{"compound": "the gas-phase dissociation HNO → NO + H", "method": "B2GP-PLYP-D3(BJ)//ωB97X-D3(BJ)", "remark": "not checked against measurements", "BDE(0 K) [eV]": 1.84}
{"compound": "Rh(CH2CHCH2)(CO)2 + SiH2Cl2 → RhCl(CO)2 + SiH2ClCH2CHCH2 (gas-phase ligand exchange)", "method": "ωB97M-V//ωB97X-D3(BJ)", "remark": "not checked against measurements", "singlet TS enthalpy at 298 K with respect to the isolated reactants (step 2 of 2) [kJ mol⁻¹]": 92.4}
{"compound": "isolated Zr⁰–Ru⁰ atom pair", "system": "lowest electronic state found, head-on collision, by centre-of-mass energy", "method": "scalar-relativistic Hartree-Fock", "remark": "not checked against measurements", "closest-approach distance at 1 eV [Å]": 1.953, "closest-approach distance at 3 eV [Å]": 1.747, "closest-approach distance at 10 eV [Å]": 1.536, "closest-approach distance at 30 eV [Å]": 1.346, "closest-approach distance at 100 eV [Å]": 1.118, "closest-approach distance at 300 eV [Å]": 0.905}
{"compound": "rock-salt Al0.67Sc0.33N co-doped with 4.17 at.% Zn and 4.17 at.% Ti (cation basis)", "system": "stress-free, one quasi-random Al28Sc16Ti2Zn2N48 cell", "method": "DFT-LDA", "remark": "the same calculation in r2SCAN+rVV10 missed its lab check", "total energy relative to the wurtzite structure [meV per formula unit]": -2.8}